Simulation summary

Q: What does DFT-r2SCAN give for HfMnCo2 (Fm-3m)?
A: The K_0 is 167 GPa.

Q: What does r2SCAN+rVV10 give for SrEuZr2O6 (R32)?
A: The formation enthalpy is -3.6 eV/atom.

Task: estimate the DFT-HSE06 result for NaSn (I41/acd).
Answer: calculated bandgap 0.7 eV

Task: estimate the DFT-HSE06 result for CsBa2Br4Cl (I4/mcm).
Answer: calculated bandgap 5.5 eV

Q: What does r2SCAN+rVV10 give for CmBO3 (P212121)?
A: The formation enthalpy is -3.2 eV/atom.

Q: What does r2SCAN+D3 give for IrTeI (F-43m)?
A: The density is 8.42 g/cc and the formation energy ΔE_cp relative to the most competing phases is 40 meV atom⁻¹.

Q: What does DFT-r2SCAN give for Pd2BeZn (P4/mmm)?
A: The formation enthalpy is -0.6 eV/atom.

Q: What does a study of an altermagnet's splitting in HSE06 (with r2SCAN+U+rVV10's k-mesh correction) give for CuFeCl4 (P-42c) (remark: from a coarse k-mesh)?
A: The HSE06-calculated average altermagnetic (AM) splitting of opposite-spin bands is 0.044 eV.

Q: What does DFT-r2SCAN give for Ra4BiAsO (I4mm)?
A: The magnetization M is 0.0 μB per atom.

Task: estimate the DFT-PBE result for LaScSb (I4/mmm).
Answer: magnetization M 0.0 μB per atom

Q: What does r2SCAN+rVV10 give for CsCu2AuTe2 (C2/m)?
A: The mean atomic volume is 27 Å³/atom.

Q: What does DFT-r2SCAN give for Sr5MnO7 (P4/mmm)?
A: The magnetization M is 0.0 μB per atom.